First-principles data

Formula	Space group	Theory	Result
AuFe2Ni9	P4/mmm	r2SCAN	Fe 3d partial density of states at the Fermi level per eV per Fe atom 0.25; Ni 3d partial density of states at the Fermi level per eV per Ni atom 0.66; Au 5d partial density of states at the Fermi level per eV per Au atom 0.18
ZrMnAs2	P4/nmm	r2SCAN	Zr 4d partial density of states at the Fermi level per eV per Zr atom 0.42; Mn 3d partial density of states at the Fermi level per eV per Mn atom 0.75; As 4s partial density of states at the Fermi level per eV per As atom 0.025; As 4p partial density of states at the Fermi level per eV per As atom 0.14
Au10BaCa	Pmmm	r2SCAN	Ba 5d partial density of states at the Fermi level per eV per Ba atom 0.51; Ca 3d partial density of states at the Fermi level per eV per Ca atom 0.29; Au 5d partial density of states at the Fermi level per eV per Au atom 0.092
Mn3Ni2Si	Fd-3m	r2SCAN	Mn 3d partial density of states at the Fermi level per eV per Mn atom 0.44; Ni 3d partial density of states at the Fermi level per eV per Ni atom 0.45; Si 3p partial density of states at the Fermi level per eV per Si atom 0.36
Mn4SnTe8	R-3m	r²SCAN+rVV10	Mn 3d partial density of states at the Fermi level per eV per Mn atom 0.20; Sn 5s partial density of states at the Fermi level per eV per Sn atom 0.11; Sn 5p partial density of states at the Fermi level per eV per Sn atom 0.14; Te 5s partial density of states at the Fermi level per eV per Te atom 0.011; Te 5p partial density of states at the Fermi level per eV per Te atom 0.49
Ga8Mg2Ni	P4/mmm	r2SCAN	Ni 3d partial density of states at the Fermi level per eV per Ni atom 0.37; Ga 4s partial density of states at the Fermi level per eV per Ga atom 0.10; Ga 4p partial density of states at the Fermi level per eV per Ga atom 0.24
Pd3In2S2	R-3m	r2SCAN	Pd 4d partial density of states at the Fermi level per eV per Pd atom 0.37; In 5s partial density of states at the Fermi level per eV per In atom 0.17; In 5p partial density of states at the Fermi level per eV per In atom 0.12; S 3p partial density of states at the Fermi level per eV per S atom 0.40
La3Pd2Sn4	C2/m	r2SCAN	La 5d partial density of states at the Fermi level per eV per La atom 0.63; La 4f partial density of states at the Fermi level per eV per La atom 0.075; Pd 4d partial density of states at the Fermi level per eV per Pd atom 0.24; Sn 5s partial density of states at the Fermi level per eV per Sn atom 0.015; Sn 5p partial density of states at the Fermi level per eV per Sn atom 0.44
GaYb	Pm-3m	r2SCAN	Yb 5d partial density of states at the Fermi level per eV per Yb atom 0.42; Yb 4f partial density of states at the Fermi level per eV per Yb atom 0.77; Ga 4s partial density of states at the Fermi level per eV per Ga atom 0.023; Ga 4p partial density of states at the Fermi level per eV per Ga atom 0.40
In5La3	Cmcm	r2SCAN	La 5d partial density of states at the Fermi level per eV per La atom 0.90; La 4f partial density of states at the Fermi level per eV per La atom 0.081; In 5s partial density of states at the Fermi level per eV per In atom 0.030; In 5p partial density of states at the Fermi level per eV per In atom 0.35
Hf3Pd2ZnAl3	P-62m	r2SCAN	Hf 5d partial density of states at the Fermi level per eV per Hf atom 0.85; Pd 4d partial density of states at the Fermi level per eV per Pd atom 0.17; Zn 3d partial density of states at the Fermi level per eV per Zn atom 0.021; Al 3p partial density of states at the Fermi level per eV per Al atom 0.17
BiIn4SnS8	R3m	r²SCAN+rVV10	Bi 6s partial density of states at the Fermi level per eV per Bi atom 0.001; Bi 6p partial density of states at the Fermi level per eV per Bi atom 0.014; In 5s partial density of states at the Fermi level per eV per In atom 0.21; In 5p partial density of states at the Fermi level per eV per In atom 0.082; Sn 5s partial density of states at the Fermi level per eV per Sn atom 0.008; Sn 5p partial density of states at the Fermi level per eV per Sn atom 0.12
Fe2GeMn2SiV2	P-4m2	r2SCAN	V 3d partial density of states at the Fermi level per eV per V atom 0.093; Mn 3d partial density of states at the Fermi level per eV per Mn atom 0.071; Fe 3d partial density of states at the Fermi level per eV per Fe atom 0.071; Ge 4s partial density of states at the Fermi level per eV per Ge atom 0.00; Ge 4p partial density of states at the Fermi level per eV per Ge atom 0.002; Si 3p partial density of states at the Fermi level per eV per Si atom 0.003
La5Rh2Sb	I4/mcm	r2SCAN	La 5d partial density of states at the Fermi level per eV per La atom 0.78; La 4f partial density of states at the Fermi level per eV per La atom 0.076; Rh 4d partial density of states at the Fermi level per eV per Rh atom 0.22; Sb 5s partial density of states at the Fermi level per eV per Sb atom 0.026; Sb 5p partial density of states at the Fermi level per eV per Sb atom 0.13
CrSb2Zr5	I4/mcm	r2SCAN	Zr 4d partial density of states at the Fermi level per eV per Zr atom 0.91; Cr 3d partial density of states at the Fermi level per eV per Cr atom 0.66; Sb 5s partial density of states at the Fermi level per eV per Sb atom 0.012; Sb 5p partial density of states at the Fermi level per eV per Sb atom 0.090
Ga4Mg7Sr3	C2/m	r2SCAN	Sr 4d partial density of states at the Fermi level per eV per Sr atom 0.63; Ga 4s partial density of states at the Fermi level per eV per Ga atom 0.023; Ga 4p partial density of states at the Fermi level per eV per Ga atom 0.74
BiLa4SnTe2	P2/m	r²SCAN+rVV10	La 5d partial density of states at the Fermi level per eV per La atom 0.44; La 4f partial density of states at the Fermi level per eV per La atom 0.072; Sn 5s partial density of states at the Fermi level per eV per Sn atom 0.001; Sn 5p partial density of states at the Fermi level per eV per Sn atom 0.12; Bi 6s partial density of states at the Fermi level per eV per Bi atom 0.001; Bi 6p partial density of states at the Fermi level per eV per Bi atom 0.069
SbSc2Te	R-3m	r²SCAN+rVV10	Sc 3d partial density of states at the Fermi level per eV per Sc atom 0.90; Sb 5s partial density of states at the Fermi level per eV per Sb atom 0.005; Sb 5p partial density of states at the Fermi level per eV per Sb atom 0.066; Te 5s partial density of states at the Fermi level per eV per Te atom 0.004; Te 5p partial density of states at the Fermi level per eV per Te atom 0.071
Y3RhPt2Al2Sn	Amm2	r2SCAN	Y 4d partial density of states at the Fermi level per eV per Y atom 0.93; Rh 4d partial density of states at the Fermi level per eV per Rh atom 0.53; Pt 5d partial density of states at the Fermi level per eV per Pt atom 0.21; Al 3p partial density of states at the Fermi level per eV per Al atom 0.78; Sn 5s partial density of states at the Fermi level per eV per Sn atom 0.030; Sn 5p partial density of states at the Fermi level per eV per Sn atom 0.66
Cu2RuSc	P4/mmm	r2SCAN	Sc 3d partial density of states at the Fermi level per eV per Sc atom 0.36; Ru 4d partial density of states at the Fermi level per eV per Ru atom 0.98; Cu 3d partial density of states at the Fermi level per eV per Cu atom 0.12
NiSrZn	P-6m2	r2SCAN	Sr 4d partial density of states at the Fermi level per eV per Sr atom 0.40; Ni 3d partial density of states at the Fermi level per eV per Ni atom 0.40; Zn 3d partial density of states at the Fermi level per eV per Zn atom 0.009
Cu3TiZn4	P4/mmm	r2SCAN	Ti 3d partial density of states at the Fermi level per eV per Ti atom 1.49; Cu 3d partial density of states at the Fermi level per eV per Cu atom 0.085; Zn 3d partial density of states at the Fermi level per eV per Zn atom 0.012
CuInN2Zr4	P-6m2	r2SCAN	Zr 4d partial density of states at the Fermi level per eV per Zr atom 0.78; Cu 3d partial density of states at the Fermi level per eV per Cu atom 0.14; In 5s partial density of states at the Fermi level per eV per In atom 0.016; In 5p partial density of states at the Fermi level per eV per In atom 0.14; N 2p partial density of states at the Fermi level per eV per N atom 0.11
La3Au3Ga	C2/m	r2SCAN	La 5d partial density of states at the Fermi level per eV per La atom 1.17; La 4f partial density of states at the Fermi level per eV per La atom 0.13; Au 5d partial density of states at the Fermi level per eV per Au atom 0.085; Ga 4s partial density of states at the Fermi level per eV per Ga atom 0.038; Ga 4p partial density of states at the Fermi level per eV per Ga atom 1.10